Relaxed structures from a DFT study of the ligand transfer F* + GaCl3 → Cl* + GaFCl2, which hands Cl to a top Al atom (originally bonded to 2 O and 2 F) on fluorinated α-Al2O3(0001), with 10.2 F per nm²

They can include metastable forms and reference structures, such as a clean host or a free molecule. Learned potentials proposed many of the starting structures, and made any amorphous part.

A slab (Al56Cl3F28GaO70), relaxed in r2SCAN+rVV10 with the first 42 atoms held:
158
Lattice="12.5758 0 0 -6.2879 10.891 0 0 0 30" pbc="T T F"
F 8.126 1.446 6.001
F 3.639 3.002 6.001
F -0.848 4.56 6
F 7.23 6.113 6.001
F 2.74 7.672 6
F -1.755 9.225 6
F 6.331 10.783 6
Al 0.031 0.167 7.603
Al 8.114 1.724 7.604
Al 3.624 3.28 7.603
Al -0.867 4.836 7.604
Al 7.217 6.391 7.604
Al 2.726 7.947 7.604
Al -1.766 9.503 7.603
F 8.436 0.029 8.319
F 3.944 1.584 8.319
F -0.547 3.14 8.318
F 7.538 4.697 8.318
F 3.046 6.253 8.318
F -1.445 7.808 8.318
F 6.639 9.364 8.318
O 11.106 0.622 8.385
O 1.325 1.072 8.357
O 6.614 2.178 8.385
O 9.409 2.628 8.357
O 2.123 3.734 8.385
O 4.918 4.184 8.357
O -2.368 5.29 8.385
O 0.427 5.74 8.357
O 5.716 6.846 8.385
O -4.065 7.295 8.357
O 1.225 8.402 8.385
O 4.02 8.852 8.357
O -3.267 9.957 8.384
O -0.472 10.407 8.357
Al 5.508 1.033 9.221
Al 1.017 2.589 9.221
Al 9.102 4.145 9.221
Al 4.61 5.701 9.221
Al 0.118 7.257 9.221
Al -4.372 8.813 9.221
Al 3.712 10.369 9.221
Al 2.663 0.471 9.542
Al 10.746 2.026 9.544
Al 6.256 3.581 9.543
Al 1.765 5.137 9.542
Al -2.728 6.693 9.543
Al 5.358 8.249 9.543
Al 0.866 9.806 9.542
O 4.29 0.108 10.466
O 6.814 0.524 10.487
O 9.609 0.9 10.469
O -0.203 1.666 10.468
O 2.32 2.083 10.485
O 5.119 2.455 10.464
O 7.883 3.223 10.467
O 10.406 3.638 10.488
O 0.626 4.012 10.467
O 3.389 4.78 10.464
O 5.916 5.195 10.486
O 8.711 5.567 10.469
O -1.101 6.333 10.468
O 1.423 6.749 10.488
O 4.22 7.124 10.468
O 6.984 7.889 10.469
O -3.068 8.306 10.488
O -0.27 8.679 10.467
O 2.493 9.445 10.469
O 5.017 9.861 10.489
O -4.762 10.235 10.467
Al 0.015 0.011 11.295
Al 8.096 1.567 11.297
Al 3.608 3.123 11.294
Al -0.885 4.677 11.295
Al 7.2 6.231 11.298
Al 2.709 7.789 11.295
Al -1.78 9.346 11.293
Al 5.376 1.033 11.823
Al 0.887 2.588 11.82
Al 8.963 4.141 11.825
Al 4.478 5.697 11.818
Al -0.013 7.254 11.82
Al -4.504 8.809 11.819
Al 3.579 10.366 11.821
O 11.154 0.515 12.631
O 1.102 0.93 12.65
O 3.856 1.696 12.63
O 6.672 2.067 12.619
O 2.171 3.626 12.63
O 4.693 4.048 12.637
O -2.322 5.182 12.631
O 5.763 6.738 12.63
O -1.528 7.92 12.646
O 1.275 8.293 12.627
O -3.22 9.853 12.629
O 8.358 0.137 12.658
O 9.19 2.485 12.652
O -0.625 3.252 12.653
O 7.452 4.802 12.659
O 0.204 5.598 12.651
O 2.968 6.363 12.653
O 8.289 7.152 12.651
O 3.799 8.708 12.653
O 6.562 9.475 12.652
O -0.694 10.268 12.653
Al 2.734 0.58 13.573
Al 10.813 2.127 13.58
Al 6.302 3.663 13.599
Al 1.835 5.232 13.578
Al -2.661 6.796 13.576
Al 5.426 8.349 13.577
Al 0.933 9.905 13.583
Al 12.462 0.007 13.889
Al 7.963 1.566 13.891
Al 3.496 3.111 13.889
Al -1.013 4.676 13.889
Al 7.067 6.222 13.889
Al 2.579 7.782 13.889
Al -1.917 9.349 13.885
O 6.869 0.43 14.75
O 2.371 1.979 14.73
F 5.068 2.57 14.711
O 10.458 3.535 14.738
O 5.96 5.09 14.741
O 1.472 6.64 14.737
O -3.018 8.204 14.734
O 5.067 9.754 14.735
F 9.537 1.011 14.81
O -0.422 1.522 14.765
O 7.669 3.08 14.765
F 0.549 4.125 14.812
O 3.169 4.628 14.762
F 8.636 5.683 14.812
O -1.321 6.192 14.763
F 4.141 7.232 14.817
O 6.764 7.742 14.762
F -0.336 8.779 14.764
O 2.272 9.296 14.766
F -4.842 10.348 14.81
O -2.225 10.873 14.759
Al 0.873 2.432 15.509
Al 8.956 3.989 15.512
Al 4.457 5.536 15.515
Al -0.028 7.103 15.509
Al -4.522 8.654 15.509
Al 3.565 10.207 15.51
Al 5.392 0.699 15.658
F -0.728 10.28 16.877
F 0.883 2.68 17.12
F 8.927 4.235 17.124
F 4.44 5.765 17.13
F -0.047 7.378 17.118
F -4.534 8.917 17.117
F 3.55 10.457 17.121
Cl 5.248 2.061 17.444
Ga 5.504 0.062 18.68
Cl 1.152 10.869 19.448
Cl -2.618 10.417 19.51

A slab (Al56Cl3F28GaO70), relaxed in r2SCAN+rVV10 with the first 42 atoms held:
158
Lattice="12.5758 0 0 -6.2879 10.891 0 0 0 30" pbc="T T F"
F 8.126 1.446 6.001
F 3.639 3.002 6.001
F -0.848 4.56 6
F 7.23 6.113 6.001
F 2.74 7.672 6
F -1.755 9.225 6
F 6.331 10.783 6
Al 0.031 0.167 7.603
Al 8.114 1.724 7.604
Al 3.624 3.28 7.603
Al -0.867 4.836 7.604
Al 7.217 6.391 7.604
Al 2.726 7.947 7.604
Al -1.766 9.503 7.603
F 8.436 0.029 8.319
F 3.944 1.584 8.319
F -0.547 3.14 8.318
F 7.538 4.697 8.318
F 3.046 6.253 8.318
F -1.445 7.808 8.318
F 6.639 9.364 8.318
O 11.106 0.622 8.385
O 1.325 1.072 8.357
O 6.614 2.178 8.385
O 9.409 2.628 8.357
O 2.123 3.734 8.385
O 4.918 4.184 8.357
O -2.368 5.29 8.385
O 0.427 5.74 8.357
O 5.716 6.846 8.385
O -4.065 7.295 8.357
O 1.225 8.402 8.385
O 4.02 8.852 8.357
O -3.267 9.957 8.384
O -0.472 10.407 8.357
Al 5.508 1.033 9.221
Al 1.017 2.589 9.221
Al 9.102 4.145 9.221
Al 4.61 5.701 9.221
Al 0.118 7.257 9.221
Al -4.372 8.813 9.221
Al 3.712 10.369 9.221
Al 2.663 0.47 9.543
Al 10.746 2.025 9.544
Al 6.256 3.582 9.542
Al 1.765 5.138 9.541
Al -2.728 6.693 9.543
Al 5.358 8.249 9.542
Al 0.866 9.805 9.543
O 4.29 0.107 10.469
O 6.814 0.522 10.487
O 9.609 0.899 10.47
O -0.203 1.665 10.469
O 2.32 2.082 10.484
O 5.119 2.454 10.463
O 7.883 3.223 10.466
O 10.407 3.637 10.487
O 0.627 4.012 10.465
O 3.389 4.781 10.462
O 5.916 5.196 10.485
O 8.712 5.568 10.468
O -1.101 6.334 10.467
O 1.423 6.75 10.488
O 4.221 7.125 10.467
O 6.984 7.89 10.469
O -3.068 8.306 10.49
O -0.27 8.68 10.469
O 2.493 9.445 10.47
O 5.017 9.861 10.489
O -4.761 10.235 10.469
Al 0.015 0.01 11.297
Al 8.095 1.568 11.297
Al 3.609 3.124 11.291
Al -0.884 4.677 11.292
Al 7.201 6.232 11.297
Al 2.71 7.789 11.295
Al -1.78 9.345 11.297
Al 5.376 1.031 11.824
Al 0.887 2.585 11.819
Al 8.963 4.141 11.823
Al 4.479 5.699 11.816
Al -0.012 7.254 11.82
Al -4.504 8.81 11.822
Al 3.578 10.366 11.823
O 11.154 0.513 12.632
O 3.855 1.692 12.631
O 6.674 2.067 12.614
O -0.625 3.25 12.65
O 2.171 3.625 12.626
O 4.692 4.05 12.629
O -2.322 5.181 12.627
O 0.204 5.596 12.647
O 2.969 6.365 12.649
O 5.763 6.74 12.63
O 1.273 8.296 12.63
O -3.218 9.852 12.637
O 8.355 0.137 12.662
O 1.103 0.929 12.652
O 9.19 2.485 12.65
O 7.452 4.803 12.657
O 8.289 7.153 12.652
O -1.525 7.921 12.65
O 3.798 8.71 12.654
O 6.561 9.474 12.656
O -0.693 10.267 12.662
Al 2.735 0.578 13.579
Al 10.814 2.126 13.578
Al 6.302 3.666 13.594
Al 1.836 5.232 13.572
Al -2.661 6.794 13.575
Al 5.425 8.349 13.582
Al 0.932 9.908 13.589
Al 12.461 0.006 13.892
Al 7.961 1.567 13.891
Al 3.495 3.113 13.883
Al -1.014 4.67 13.883
Al 7.068 6.223 13.89
Al 2.58 7.784 13.888
Al -1.913 9.346 13.894
O 2.376 1.98 14.734
F 5.081 2.577 14.674
O 10.458 3.532 14.735
O 5.96 5.091 14.738
O 1.477 6.637 14.727
O -3.016 8.2 14.736
O 5.064 9.756 14.743
O 6.86 0.436 14.76
F 9.534 1.014 14.803
O -0.42 1.522 14.763
O 7.668 3.08 14.765
F 0.552 4.126 14.801
O 3.172 4.628 14.756
F 8.637 5.68 14.81
O -1.325 6.184 14.756
F 4.142 7.233 14.815
O 6.765 7.743 14.765
F -0.34 8.768 14.796
O 2.269 9.297 14.769
F -4.84 10.347 14.813
O -2.217 10.867 14.777
Al 0.874 2.434 15.509
Al 8.958 3.986 15.513
Al 4.458 5.532 15.516
Al -0.024 7.072 15.507
Al -4.518 8.652 15.514
Al 3.56 10.215 15.513
Al 5.377 0.761 15.649
F 5.06 1.907 16.94
F 0.847 2.706 17.115
F 8.931 4.235 17.124
F 4.438 5.768 17.128
F -0.017 7.24 17.127
F -4.512 8.913 17.123
F 3.511 10.505 17.116
Cl -0.609 10.166 17.434
Ga 4.938 1.011 18.706
Cl 2.882 0.881 19.061
Cl 6.445 1.843 19.887

A slab (Al56Cl3F28GaO70), relaxed in r2SCAN+rVV10 with the first 42 atoms held:
158
Lattice="12.5758 0 0 -6.2879 10.891 0 0 0 30" pbc="T T F"
F 8.126 1.446 6.001
F 3.639 3.002 6.001
F -0.848 4.56 6
F 7.23 6.113 6.001
F 2.74 7.672 6
F -1.755 9.225 6
F 6.331 10.783 6
Al 0.031 0.167 7.603
Al 8.114 1.724 7.604
Al 3.624 3.28 7.603
Al -0.867 4.836 7.604
Al 7.217 6.391 7.604
Al 2.726 7.947 7.604
Al -1.766 9.503 7.603
F 8.436 0.029 8.319
F 3.944 1.584 8.319
F -0.547 3.14 8.318
F 7.538 4.697 8.318
F 3.046 6.253 8.318
F -1.445 7.808 8.318
F 6.639 9.364 8.318
O 11.106 0.622 8.385
O 1.325 1.072 8.357
O 6.614 2.178 8.385
O 9.409 2.628 8.357
O 2.123 3.734 8.385
O 4.918 4.184 8.357
O -2.368 5.29 8.385
O 0.427 5.74 8.357
O 5.716 6.846 8.385
O -4.065 7.295 8.357
O 1.225 8.402 8.385
O 4.02 8.852 8.357
O -3.267 9.957 8.384
O -0.472 10.407 8.357
Al 5.508 1.033 9.221
Al 1.017 2.589 9.221
Al 9.102 4.145 9.221
Al 4.61 5.701 9.221
Al 0.118 7.257 9.221
Al -4.372 8.813 9.221
Al 3.712 10.369 9.221
Al 2.662 0.47 9.543
Al 10.747 2.026 9.542
Al 6.256 3.581 9.542
Al 1.763 5.137 9.543
Al -2.727 6.693 9.543
Al 5.358 8.25 9.542
Al 0.867 9.806 9.542
O 4.288 0.11 10.468
O 6.811 0.527 10.485
O 9.611 0.9 10.464
O -0.201 1.667 10.467
O 2.322 2.082 10.488
O 5.118 2.457 10.467
O 7.881 3.224 10.464
O 10.407 3.639 10.486
O 0.627 4.012 10.469
O 3.39 4.778 10.468
O 5.915 5.194 10.489
O 8.712 5.568 10.468
O -1.101 6.332 10.47
O 1.423 6.749 10.488
O 4.221 7.123 10.468
O 6.985 7.889 10.469
O -3.067 8.305 10.488
O -0.271 8.679 10.467
O 2.493 9.444 10.466
O 5.018 9.859 10.487
O -4.763 10.235 10.468
Al 0.012 0.011 11.295
Al 8.099 1.567 11.294
Al 3.607 3.121 11.294
Al -0.885 4.675 11.298
Al 7.201 6.233 11.296
Al 2.71 7.79 11.293
Al -1.781 9.346 11.294
Al 5.378 1.032 11.82
Al 0.879 2.586 11.824
Al 8.969 4.141 11.819
Al 4.479 5.698 11.821
Al -0.014 7.252 11.819
Al -4.505 8.81 11.821
Al 3.58 10.368 11.823
O 8.349 0.139 12.632
O 11.163 0.513 12.618
O 6.663 2.07 12.628
O 9.185 2.491 12.639
O 2.169 3.627 12.631
O -2.322 5.183 12.632
O 2.965 6.364 12.648
O 5.766 6.739 12.629
O 1.271 8.295 12.628
O -3.218 9.849 12.63
O -0.695 10.264 12.648
O 1.106 0.93 12.65
O 3.865 1.696 12.65
O -0.632 3.246 12.66
O 4.696 4.042 12.651
O 7.459 4.807 12.653
O 0.204 5.596 12.652
O 8.29 7.153 12.653
O -1.523 7.918 12.653
O 3.797 8.712 12.654
O 6.562 9.473 12.656
Al 2.73 0.571 13.578
Al 10.794 2.108 13.6
Al 6.326 3.676 13.578
Al 1.831 5.239 13.577
Al -2.659 6.793 13.579
Al 5.424 8.352 13.583
Al 0.935 9.914 13.57
Al 12.457 0.012 13.887
Al 7.985 1.555 13.89
Al 3.479 3.119 13.888
Al -1.018 4.666 13.892
Al 7.07 6.228 13.89
Al 2.574 7.792 13.886
Al -1.911 9.342 13.888
O 6.859 0.423 14.727
F 9.558 1.009 14.719
O 2.374 1.978 14.737
O 10.451 3.533 14.743
O 5.963 5.086 14.736
O 1.473 6.647 14.734
O -3.019 8.201 14.737
O 5.074 9.768 14.744
O -0.416 1.523 14.766
F 5.043 2.565 14.803
O 7.662 3.072 14.761
F 0.551 4.125 14.814
O 3.17 4.635 14.763
F 8.633 5.677 14.815
O -1.32 6.186 14.765
F 4.151 7.228 14.778
O 6.764 7.742 14.766
F -0.351 8.792 14.809
O 2.261 9.315 14.757
F -4.834 10.35 14.804
O -2.216 10.859 14.76
Al 5.365 0.868 15.525
Al 0.873 2.43 15.514
Al 8.949 3.979 15.517
Al 4.462 5.545 15.511
Al -0.029 7.1 15.51
Al -4.521 8.657 15.51
Al 3.587 10.064 15.625
F 3.778 8.8 16.916
F 9.711 0.229 17.027
F 0.852 2.672 17.127
F 8.928 4.22 17.13
F 4.447 5.8 17.122
F -0.029 7.368 17.119
F -4.546 8.928 17.118
Cl 5.372 1.14 17.573
Ga 3.642 9.839 18.516
Cl 5.553 10.152 19.273
Cl 1.764 9.549 19.356

A slab (Al56Cl3F28GaO70), relaxed in r2SCAN+rVV10 with the first 42 atoms held:
158
Lattice="12.5758 0 0 -6.2879 10.891 0 0 0 30" pbc="T T F"
F 8.126 1.446 6.001
F 3.639 3.002 6.001
F -0.848 4.56 6
F 7.23 6.113 6.001
F 2.74 7.672 6
F -1.755 9.225 6
F 6.331 10.783 6
Al 0.031 0.167 7.603
Al 8.114 1.724 7.604
Al 3.624 3.28 7.603
Al -0.867 4.836 7.604
Al 7.217 6.391 7.604
Al 2.726 7.947 7.604
Al -1.766 9.503 7.603
F 8.436 0.029 8.319
F 3.944 1.584 8.319
F -0.547 3.14 8.318
F 7.538 4.697 8.318
F 3.046 6.253 8.318
F -1.445 7.808 8.318
F 6.639 9.364 8.318
O 11.106 0.622 8.385
O 1.325 1.072 8.357
O 6.614 2.178 8.385
O 9.409 2.628 8.357
O 2.123 3.734 8.385
O 4.918 4.184 8.357
O -2.368 5.29 8.385
O 0.427 5.74 8.357
O 5.716 6.846 8.385
O -4.065 7.295 8.357
O 1.225 8.402 8.385
O 4.02 8.852 8.357
O -3.267 9.957 8.384
O -0.472 10.407 8.357
Al 5.508 1.033 9.221
Al 1.017 2.589 9.221
Al 9.102 4.145 9.221
Al 4.61 5.701 9.221
Al 0.118 7.257 9.221
Al -4.372 8.813 9.221
Al 3.712 10.369 9.221
Al 2.663 0.47 9.543
Al 10.746 2.025 9.543
Al 6.256 3.582 9.542
Al 1.765 5.138 9.541
Al -2.728 6.693 9.543
Al 5.358 8.249 9.542
Al 0.866 9.806 9.543
O 4.29 0.107 10.469
O 6.814 0.522 10.488
O 9.609 0.899 10.47
O -0.203 1.665 10.469
O 2.32 2.082 10.484
O 5.12 2.454 10.463
O 7.883 3.223 10.466
O 10.406 3.637 10.487
O 0.627 4.012 10.466
O 3.388 4.781 10.461
O 5.917 5.196 10.485
O 8.712 5.568 10.468
O -1.101 6.334 10.467
O 1.423 6.75 10.488
O 4.221 7.125 10.467
O 6.985 7.89 10.469
O -3.068 8.306 10.49
O -0.27 8.68 10.469
O 2.493 9.445 10.47
O 5.017 9.861 10.489
O -4.761 10.235 10.469
Al 0.015 0.01 11.296
Al 8.095 1.567 11.298
Al 3.609 3.124 11.29
Al -0.885 4.677 11.292
Al 7.201 6.232 11.297
Al 2.71 7.789 11.295
Al -1.78 9.345 11.297
Al 5.376 1.031 11.824
Al 0.886 2.586 11.819
Al 8.963 4.141 11.823
Al 4.479 5.7 11.816
Al -0.012 7.254 11.82
Al -4.504 8.81 11.822
Al 3.578 10.366 11.823
O 11.153 0.513 12.632
O 3.855 1.692 12.63
O 6.675 2.066 12.615
O 2.171 3.625 12.626
O 4.692 4.05 12.628
O -2.323 5.181 12.627
O 0.204 5.596 12.647
O 2.969 6.365 12.648
O 5.764 6.74 12.63
O 1.273 8.296 12.63
O -3.218 9.852 12.637
O 8.356 0.137 12.663
O 1.102 0.929 12.652
O 9.19 2.485 12.651
O -0.626 3.25 12.65
O 7.452 4.803 12.657
O 8.289 7.153 12.651
O -1.525 7.921 12.65
O 3.799 8.71 12.655
O 6.562 9.475 12.655
O -0.693 10.267 12.662
Al 2.735 0.578 13.578
Al 10.813 2.125 13.579
Al 6.301 3.666 13.594
Al 1.837 5.232 13.571
Al -2.661 6.794 13.575
Al 5.426 8.349 13.581
Al 0.932 9.907 13.589
Al 12.462 0.007 13.891
Al 7.962 1.567 13.892
Al 3.495 3.113 13.883
Al -1.015 4.67 13.883
Al 7.067 6.223 13.89
Al 2.58 7.784 13.888
Al -1.913 9.346 13.894
O 2.376 1.98 14.733
F 5.081 2.578 14.673
O 10.457 3.532 14.735
O 5.96 5.091 14.738
O 1.477 6.637 14.727
O -3.017 8.201 14.737
O 5.064 9.756 14.74
O 6.86 0.435 14.761
F 9.535 1.013 14.807
O -0.42 1.522 14.764
O 7.668 3.08 14.766
F 0.551 4.125 14.803
O 3.172 4.628 14.755
F 8.636 5.682 14.809
O -1.326 6.184 14.756
F 4.141 7.232 14.815
O 6.766 7.743 14.764
F -0.34 8.768 14.797
O 2.269 9.297 14.768
F -4.839 10.348 14.812
O -2.217 10.868 14.776
Al 0.874 2.433 15.509
Al 8.957 3.989 15.512
Al 4.458 5.532 15.516
Al -0.024 7.071 15.507
Al -4.518 8.653 15.514
Al 3.561 10.211 15.513
Al 5.378 0.759 15.651
F 5.076 1.912 16.938
F 0.854 2.702 17.117
F 8.932 4.239 17.123
F 4.438 5.768 17.128
F -0.017 7.241 17.127
F -4.515 8.921 17.122
F 3.519 10.479 17.121
Cl -0.624 10.164 17.437
Ga 4.993 1.034 18.716
Cl 2.95 0.945 19.147
Cl 6.559 1.853 19.826
